Q: What does HSE06 ΔSCF on r2SCAN+rVV10 geometries give for a surface Zr atom (bonded to 6 O, and to N of the adsorbate; 0.9 Å below the adsorbate-free surface's top heavy atom; one of 2 alike) beside intact adsorbed SiH(NMe2)3 on bare monoclinic ZrO2(-111) (coverage 0.75 per nm²) (remark: its lab check passed, but had no case like this; less sure, as electrons probably drifted into a level that the hole pulls down; less sure for a transition metal in a compound)?
A: The Zr 3d5/2 CLS relative to the substrate component is -0.23 eV.